intermediate in the aqueous cleavage of the Si-O bond of Si(OH)2-O in the ring Si(OH)2O(SiH2O)3 (a cluster model of SiO2) by OH⁻, 3 further explicit waters, etchant at 1 mol/L, associative path; at this point: adduct by ωB97M-V/SMD//B3LYP-D4 -> Wiberg bond order (WBO) of the silicon–oxygen bond to the leaving group 0.62, net atomic charge of the silicon centre from intrinsic atomic orbitals 1.86 e, q_IAO(leaving O) -1.02 e
second transition state in the aqueous cleavage of the Si-O bond of Si(OH)3-OB(OH)3⁻ (a cluster model of borosilicate glass) by HF2⁻, 3 further explicit waters, etchant at 1 mol/L, associative path; at this point: Si-O breaks and 2 H transfers by ωB97M-V/SMD//B3LYP-D4 (remark: continuum solvation is poor at so high a charge) -> Wiberg bond order (WBO) of the silicon–oxygen bond to the leaving group 0.44, net atomic charge of the silicon centre from intrinsic atomic orbitals 1.90 e, q_IAO(leaving O) -0.81 e
the second transition state in the aqueous cleavage of the Si-O bond of SiF2-O in the ring SiF2O(SiH2O)3 (a cluster model of SiO2) by water (helped by H3PO4), 3 further explicit waters, etchant at 1 mol/L, associative path; at this point: 2 H transfers by ωB97M-V/SMD//B3LYP-D4 -> Wiberg bond order (WBO) of the silicon–oxygen bond to the leaving group 0.62, net atomic charge of the silicon centre from intrinsic atomic orbitals 1.96 e, q_IAO(leaving O) -0.99 e
first transition state in the aqueous cleavage of the Si-O bond of SiH(SiH3)2-OH (a cluster model of silicon) by HF with H3O⁺, 3 further explicit waters, etchant at 1 mol/L, its parts already together, associative path; at this point: Si-F forms and 3 H transfers by ωB97M-V/SMD//B3LYP-D4 -> Wiberg bond order (WBO) of the silicon–oxygen bond to the leaving group 0.54, net atomic charge of the silicon centre from intrinsic atomic orbitals 0.64 e, q_IAO(leaving O) -0.79 e, Wiberg bond index of the forming Si–F bond 0.18
second transition state in the aqueous cleavage of the Si-O bond of Si(OH)-O at a corner of the cube Si8O12, whose other corners bear H (a cluster model of SiO2) by H3PO4, 3 further explicit waters, etchant at 1 mol/L, associative path; at this point: Si-O breaks and 2 H transfers by ωB97M-V/SMD//B3LYP-D4 -> Wiberg bond order (WBO) of the silicon–oxygen bond to the leaving group 0.37, net atomic charge of the silicon centre from intrinsic atomic orbitals 1.88 e, q_IAO(leaving O) -0.91 e
second intermediate in the aqueous cleavage of the Si-O bond of Si(CH3)(OH)2-OSiH3 (a cluster model of a low-k organosilicate) by two HF, 3 further explicit waters, etchant at 1 mol/L, its parts already together, associative path; at this point: adduct by ωB97M-V/SMD//B3LYP-D4 -> Wiberg bond order (WBO) of the silicon–oxygen bond to the leaving group 0.30, net atomic charge of the silicon centre from intrinsic atomic orbitals 1.84 e, q_IAO(leaving O) -0.85 e, Si-F WBO (newly formed bond) 0.53
solute Si(OH)3-OGe(OH)3 in liquid H2O, unreacted, with the bond to be attacked shown as a dash by ωB97M-V/SMD//B3LYP-D4 -> Wiberg bond order (WBO) of the silicon–oxygen bond to the leaving group 0.73, net atomic charge of the silicon centre from intrinsic atomic orbitals 1.96 e, q_IAO(leaving O) -0.99 e, ε_HOMO -11.468 eV, LUMO level (possibly a diffuse orbital) 0.370 eV
second intermediate in the aqueous cleavage of the Si-O bond of Si(OH)3-OAl(OH)3⁻ (a cluster model of a silicate of Al) by HF, 3 further explicit waters, etchant at 1 mol/L, associative path; at this point: adduct by ωB97M-V/SMD//B3LYP-D4 -> Wiberg bond order (WBO) of the silicon–oxygen bond to the leaving group 0.43, net atomic charge of the silicon centre from intrinsic atomic orbitals 1.92 e, q_IAO(leaving O) -0.88 e, Si-F WBO (newly formed bond) 0.49
first intermediate in the aqueous cleavage of the Si-O bond of Si(OH)3-OSiH3 (a cluster model of SiO2) by H3PO4 with H3O⁺, 3 further explicit waters, etchant at 1 mol/L, its parts already together, associative path; at this point: adduct by ωB97M-V/SMD//B3LYP-D4 -> Wiberg bond order (WBO) of the silicon–oxygen bond to the leaving group 0.70, net atomic charge of the silicon centre from intrinsic atomic orbitals 1.89 e, q_IAO(leaving O) -1.02 e
second activated complex formed as F⁻ breaks the Si–O bond of SiF3-OSi(OH)2F (a cluster mimicking SiO2) in aqueous solution, 3 further explicit waters, etchant at 1 mol/L, associative path; at this point: Si-O forms by ωB97M-V/SMD//B3LYP-D4 -> Wiberg bond order (WBO) of the silicon–oxygen bond to the leaving group 0.65, net atomic charge of the silicon centre from intrinsic atomic orbitals 2.04 e, q_IAO(leaving O) -1.03 e, Wiberg bond index of the forming Si–O bond 0.06
second transition state in the aqueous cleavage of the Si-O bond of Si(OH)2F-OH by HF, 3 further explicit waters, etchant at 1 mol/L, associative path; at this point: H transfer by ωB97M-V/SMD//B3LYP-D4 -> Wiberg bond order (WBO) of the silicon–oxygen bond to the leaving group 0.60, net atomic charge of the silicon centre from intrinsic atomic orbitals 1.96 e, q_IAO(leaving O) -0.81 e
third transition state in the aqueous cleavage of the Si-O bond of Si(CH2Cl)(OH)2-OSiH3 (a cluster model of a low-k film or a silane's monolayer) by HF, 3 further explicit waters, etchant at 1 mol/L, associative path; at this point: Si-O breaks by ωB97M-V/SMD//B3LYP-D4 -> Wiberg bond order (WBO) of the silicon–oxygen bond to the leaving group 0.19, net atomic charge of the silicon centre from intrinsic atomic orbitals 1.86 e, q_IAO(leaving O) -0.88 e
second transition state in the aqueous cleavage of the Si-O bond of Si(NHSiH3)(OSiH3)(OH)-OSiH3 (a cluster model of silicon oxynitride) by HF with H3O⁺, 3 further explicit waters, etchant at 1 mol/L, its parts already together, associative path; at this point: Si-O breaks and H transfer by ωB97M-V/SMD//B3LYP-D4 -> Wiberg bond order (WBO) of the silicon–oxygen bond to the leaving group 0.18, net atomic charge of the silicon centre from intrinsic atomic orbitals 1.94 e, q_IAO(leaving O) -0.88 e
fourth transition state in the aqueous cleavage of the Si-O bond of Si(OH)2-O in the ring Si(OH)2O(SiH2O)4 (a cluster model of SiO2) by HF with H3O⁺, 3 further explicit waters, etchant at 1 mol/L, its parts already together, associative path; at this point: Si-O breaks by ωB97M-V/SMD//B3LYP-D4 -> Wiberg bond order (WBO) of the silicon–oxygen bond to the leaving group 0.23, net atomic charge of the silicon centre from intrinsic atomic orbitals 1.95 e, q_IAO(leaving O) -0.87 e
second intermediate in the aqueous cleavage of the Si-O bond of SiF3-OB(OH)3⁻ (a cluster model of borosilicate glass) by water (helped by H3PO4), 3 further explicit waters, etchant at 1 mol/L, associative path; at this point: adduct by ωB97M-V/SMD//B3LYP-D4 -> Wiberg bond order (WBO) of the silicon–oxygen bond to the leaving group 0.65, net atomic charge of the silicon centre from intrinsic atomic orbitals 1.99 e, q_IAO(leaving O) -0.87 e
the second intermediate in the aqueous cleavage of the Si-O bond of SiF3-OSiF3 (a cluster model of SiO2) by HF with H3O⁺, 3 further explicit waters, etchant at 1 mol/L, its parts already together, associative path; at this point: adduct by ωB97M-V/SMD//B3LYP-D4 -> Wiberg bond order (WBO) of the silicon–oxygen bond to the leaving group 0.54, net atomic charge of the silicon centre from intrinsic atomic orbitals 2.00 e, q_IAO(leaving O) -1.03 e
first transition state in the aqueous cleavage of the Si-O bond of Si(NHSiH3)(OSiH3)(OH)-OSiH3 (a cluster model of silicon oxynitride) by water, 3 further explicit waters, in pure water, associative path; at this point: Si-O forms by ωB97M-V/SMD//B3LYP-D4 -> Wiberg bond order (WBO) of the silicon–oxygen bond to the leaving group 0.69, net atomic charge of the silicon centre from intrinsic atomic orbitals 1.84 e, q_IAO(leaving O) -1.01 e, Wiberg bond index of the forming Si–O bond 0.23
seventh intermediate in the aqueous cleavage of the Si-O bond of Si(NH2)2(OH)-OSiH3 (a cluster model of silicon oxynitride) by water (helped by H3PO4), 3 further explicit waters, etchant at 1 mol/L, associative path; at this point: adduct by ωB97M-V/SMD//B3LYP-D4 -> Wiberg bond order (WBO) of the silicon–oxygen bond to the leaving group 0.50, net atomic charge of the silicon centre from intrinsic atomic orbitals 1.79 e, q_IAO(leaving O) -0.98 e
intermediate in the aqueous cleavage of the Si-O bond of SiF3-OSO2OH (a cluster model of SiO2 in sulfuric acid) by HF with H3O⁺, 3 further explicit waters, etchant at 1 mol/L, its parts already together, associative path; at this point: adduct by ωB97M-V/SMD//B3LYP-D4 -> Wiberg bond order (WBO) of the silicon–oxygen bond to the leaving group 0.61, net atomic charge of the silicon centre from intrinsic atomic orbitals 2.06 e, q_IAO(leaving O) -0.94 e
the first transition state in the aqueous cleavage of the Si-O bond of Si(OSiH3)2(OH)-OSiH3 (a cluster model of SiO2) by NH2OH (by its O), 3 further explicit waters, etchant at 1 mol/L, associative path; at this point: Si-O forms by ωB97M-V/SMD//B3LYP-D4 -> Wiberg bond order (WBO) of the silicon–oxygen bond to the leaving group 0.72, net atomic charge of the silicon centre from intrinsic atomic orbitals 1.89 e, q_IAO(leaving O) -1.01 e, Wiberg bond index of the forming Si–O bond 0.20
the third transition state in the aqueous cleavage of the Si-O bond of Si(OH)3-OH by water (helped by H3PO4), 3 further explicit waters, etchant at 1 mol/L, associative path; at this point: Si-O breaks by ωB97M-V/SMD//B3LYP-D4 -> Wiberg bond order (WBO) of the silicon–oxygen bond to the leaving group 0.24, net atomic charge of the silicon centre from intrinsic atomic orbitals 1.90 e, q_IAO(leaving O) -0.73 e
fourth transition state in the aqueous cleavage of the Si-O bond of SiF3-OB(OH)2 (a cluster model of borosilicate glass) by acid hydrolysis with H3O⁺, 3 further explicit waters, etchant at 1 mol/L, associative path; at this point: Si-O breaks and H transfer by ωB97M-V/SMD//B3LYP-D4 -> Wiberg bond order (WBO) of the silicon–oxygen bond to the leaving group 0.09, net atomic charge of the silicon centre from intrinsic atomic orbitals 2.04 e, q_IAO(leaving O) -0.73 e
first transition state in the aqueous cleavage of the Si-O bond of Si(OH)2-O in the ring Si(OH)2O(SiH2O) (a cluster model of strained SiO2) by HF with H3O⁺, 3 further explicit waters, etchant at 1 mol/L, its parts already together, associative path; at this point: Si-F forms and 2 H transfers by ωB97M-V/SMD//B3LYP-D4 -> Wiberg bond order (WBO) of the silicon–oxygen bond to the leaving group 0.64, net atomic charge of the silicon centre from intrinsic atomic orbitals 1.92 e, q_IAO(leaving O) -1.05 e, Wiberg bond index of the forming Si–F bond 0.14
second transition state in the aqueous cleavage of the Si-O bond of Si(OH)-O at a bridgehead of the cage Si(OSiH2O)3SiH (a cluster model of SiO2) by water, 3 further explicit waters, in pure water, associative path; at this point: Si-O breaks and 3 H transfers by ωB97M-V/SMD//B3LYP-D4 -> Wiberg bond order (WBO) of the silicon–oxygen bond to the leaving group 0.47, net atomic charge of the silicon centre from intrinsic atomic orbitals 1.86 e, q_IAO(leaving O) -0.99 e